transition-state theory on r²SCAN+rVV10 gives the reaction [C2H3O2]* + Mo(CO)6 → [C2H3O2]Mo(CO)5* + CO at a full inhibitor layer of acetic acid (bound by AcOH + OH* → C2H3O2* + H2O; 5.4 per nm²), less one molecule per cell, on a-Al2O3 with an OH site density of 7.2 sites/nm² (surface cell area 1.11 nm², p = 10 Pa) (remark: not checked against measurements; one patch of a glass that a learned potential made; the reference layer relaxed to a lower form; the slab has a lower form; with estimated vibrations) an activation energy for reaction out of the adsorbed state from the Arrhenius equation at 250 °C of 1.23 eV, a log10 of the frequency factor for reaction of the adsorbed molecule in s⁻¹ at 250 °C of 12.2, a log10 k_fwd (k_fwd in s⁻¹, adsorbed reactant) at 250 °C of 0.4, a log10 of the reverse rate constant in s⁻¹ at 250 °C of 8.8 and a lg of the reactive collision probability at the surface at 250 °C of -10.0.